At the r2SCAN+rVV10 level, a free-standing (100) slab of nonpolar orthorhombic (Pbcn) HfO2 with 6 cation layers (indices based on a 4.9 × 5.7 × 5.2 Å unit cell, -1.5% in-plane biaxial strain, no adsorbates) (remark: not checked against measurements) shows a mean bond length of surface oxygen with 2 cation neighbours of 1.96 angstrom and a mean Bader charge of 2-coordinate oxygen at the surface of -1.23 e.

At the r2SCAN+rVV10 level, a free-standing (100) slab of polar orthorhombic (Pca21) ZrO2 with 6 cation layers (polarization axis c, +1.5% applied biaxial strain, adsorbate-free) (remark: not checked against measurements; it may have no barrier to the lower form; only metastable) shows a mean bond length of surface oxygen with 2 cation neighbours of 2.04 angstrom, a mean Bader charge of 2-coordinate oxygen at the surface of -1.27 e, a mean bond length of surface oxygen with 3 cation neighbours of 2.12 angstrom, a mean Bader charge of 3-coordinate oxygen at the surface of -1.33 e, a mean bond length of surface oxygen with 4 cation neighbours of 2.26 angstrom and a mean Bader charge of 4-coordinate oxygen at the surface of -1.35 e.

According to r2SCAN+rVV10, a free-standing (101) film of 10 cation layers cut from rutile (P42/mnm) TiO2 (bare) (remark: not checked against measurements) has a mean bond length of surface oxygen with 2 cation neighbours of 1.84 angstrom, a mean Bader charge of 2-coordinate oxygen at the surface of -1.10 e, a mean bond length of surface oxygen with 3 cation neighbours of 2.01 angstrom and a mean Bader charge of 3-coordinate oxygen at the surface of -1.22 e.

According to r2SCAN+rVV10, a free-standing (001) film of 4 cation layers cut from monoclinic (P21/c) Hf0.5Zr0.5O2 (Hf and Zr in alternate planes, with 2 H2O taken up on each face per 27 Å² cell) (remark: not checked against measurements; sensitive to the arrangement of H) has an average bond length of 2-fold coordinated O at the surface with the lower vacuum level of 2.04 angstrom, a ⟨q_Bader⟩ of O bound to 2 cations at the lower-E_vac surface of -1.28 e, an average bond length of 3-fold coordinated O at the surface with the lower vacuum level of 2.10 angstrom, a ⟨q_Bader⟩ of O bound to 3 cations at the lower-E_vac surface of -1.31 e, an average bond length of 4-fold coordinated O at the surface with the lower vacuum level of 2.21 angstrom and a ⟨q_Bader⟩ of O bound to 4 cations at the lower-E_vac surface of -1.35 e.

According to r2SCAN+rVV10, a Pbcn SnO2 (100) slab model (α-PbO2 prototype, 6 cation layers, no substrate) (Miller indices referred to a 4.7 × 5.7 × 5.2 Å cell, clean surface) (remark: not checked against measurements) has a mean bond length of surface oxygen with 2 cation neighbours of 1.98 angstrom, a mean Bader charge of 2-coordinate oxygen at the surface of -1.15 e, a mean bond length of surface oxygen with 3 cation neighbours of 2.06 angstrom and a mean Bader charge of 3-coordinate oxygen at the surface of -1.29 e.

At the r2SCAN+rVV10 level, a free-standing α-Al2O3(01-12) slab (corundum, R-3c) with 7 cation layers (Miller indices referred to a 4.8 × 4.8 × 13.0 Å cell, clean surface) (remark: not checked against measurements) shows an average bond length of 2-fold coordinated O at the surface with the higher vacuum level of 1.71 angstrom, an average Bader charge of 2-fold cation-coordinated oxygen at the higher-vacuum-level surface of -1.60 e, an average bond length of 3-fold coordinated O at the surface with the higher vacuum level of 1.81 angstrom and an average Bader charge of 3-fold cation-coordinated oxygen at the higher-vacuum-level surface of -1.66 e.

According to r2SCAN+rVV10, a free-standing α-Ga2O3(10-10) slab (corundum, R-3c) with 6 cation layers (Miller indices referred to a 5.0 × 5.0 × 13.4 Å cell, clean surface) (remark: not checked against measurements) has a mean bond length of surface oxygen with 2 cation neighbours of 1.82 angstrom, a mean Bader charge of 2-coordinate oxygen at the surface of -1.23 e, a mean bond length of surface oxygen with 3 cation neighbours of 1.95 angstrom, a mean Bader charge of 3-coordinate oxygen at the surface of -1.23 e, a mean bond length of surface oxygen with 4 cation neighbours of 1.97 angstrom and a mean Bader charge of 4-coordinate oxygen at the surface of -1.33 e.

At the r2SCAN+rVV10 level, a freestanding (10-10)-oriented film of wurtzite AlN (P63mc, 6 cation layers thick) (2×1 slab, coverage of 4 H2O per 31 Å² on each face) (remark: not checked against measurements) shows a mean bond length of surface oxygen with 2 cation neighbours of 1.72 angstrom, a mean Bader charge of 2-coordinate oxygen at the surface of -1.64 e, an avg. M–OH bond length (surface OH, bound to 1 cation) of 1.73 angstrom and a ⟨q_Bader⟩ of μ_1-OH at the surface of -0.86 e.